First-principles data

Pm-3m SrTiO3(100), distorted by relaxation, on Pnma SrRuO3(010) by r2SCAN+rVV10 (remark: an idealized interface; this method failed its lab check) → inverse interface capacitance (electronic response only) -0.1 m²/F, EOT increase with ions held fixed 0.0 angstrom
V<sub>6</sub>Si<sub>5</sub>(011)/trigonal Si<sub>3</sub>N<sub>4</sub>(10-10) by r2SCAN+rVV10 with HSE06 band edges (remark: this method failed a lab check: a barrier's change between two metals on one substrate) → n-SBH 3.77 eV, p-SBH 2.38 eV
GeSb<sub>2</sub>Te<sub>4</sub>(0001)/Ag<sub>2</sub>O<sub>3</sub>(110) stack by r2SCAN+rVV10 → work per unit area to separate the interface into two free surfaces 1.97 J/m2, smallest cross-interface atomic separation 1.85 angstrom, interfacial dipole energy -1.95 eV
TiAl(101)/NiSi<sub>2</sub>(111) (fluorite structure) interface by r2SCAN+rVV10 (remark: this method failed its lab check) → reversible work per unit area to separate the interface into two free surfaces 2.82 J/m2, work of adhesion (limited to the metal's work of cohesion) 2.82 J/m2, Young–Dupré contact angle 68 °